ordered In$_{0.5}$Ga$_{0.5}$As, migration of the magnesium interstitial, ordered zinc-blende, 2+ charge state; RPA+ on HSE06's orbitals (remark: The program warned of gap_may_close); energy barrier for diffusion within the (0 0 1) plane 0.87 eV
ZnO, Sn migration by the interstitial mechanism, wurtzite, charge +2; HSE06 (remark: this method missed its lab check); energy barrier for diffusion within the (0 0 1) plane 1.08 eV
titanium(IV) oxide [I4$_{1}$/amd], vacancy-mediated nitrogen diffusion on the oxygen sublattice, anatase, 1+ charge state; r²SCAN (remark: The lowest form's or the saddle's largest moves, in the smaller cell and then in HSE06, add up to over 0.8 Å, so HSE06's value is less sure); migration energy barrier along the [0 1 0] direction 1.70 eV; energy of the highest saddle point for an impurity jump 0.51 eV; upper-bound migration barrier for 3D percolation 2.53 eV
CaLa2B10O19 [C2], Ca migration by the vacancy mechanism, charge: 2, path: the easiest; HSE06 on a learned potential's paths; migration energy 3.23 eV
gallium monoarsenide, migration of the oxygen interstitial, zinc-blende, neutral charge state; RPA+ on r²SCAN's orbitals; 3D migration barrier 1.65 eV
HfO2, Fe migration by the interstitial mechanism, monoclinic, charge 0, unpaired electrons: 2; HSE06 (remark: this method missed its lab check); energy barrier for diffusion within the (1 0 0) plane 2.48 eV
scandium sesquioxide, migration of the nickel interstitial, bixbyite, neutral charge state; CCSD(T) embedded in RPA+ (remark: this method missed its lab check); 3D migration barrier 0.91 eV
zinc monosulfide [F$\bar{4}$3m], vacancy-mediated gallium diffusion on the zinc sublattice, zinc-blende, 1- charge state; r²SCAN; 3D migration barrier 1.63 eV; energy of the highest saddle point for an impurity jump 1.63 eV